ordered Mg₀.₅Cd₀.₅Se₀.₅S₀.₅ (space group P3m1) by r²SCAN+rVV10 → energy separation between the two highest valence bands 0.00 eV